Calculations on the (21-30) surface of Ni3Sn (space group P63/mmc) (no spin) with PBEsol yield a work function of 4.42 eV. Calculations on Ta2S3 (space group #11) with r²SCAN+rVV10 yield a volume of 17.5 Å³ per atom. Calculations on the (2 0 1) face of Th3Ga2 (space group #127) with r²SCAN yield an adsorption energy of H by r2SCAN of -0.97 eV, an adsorption energy of N by r2SCAN of -3.09 eV and an adsorption energy of H less that of N by r2SCAN of 2.12 eV. With r²SCAN, we obtain for the (1 0 2) face of Ca3Pt2Cu (space group #62) a surface energy of 0.81 J/m².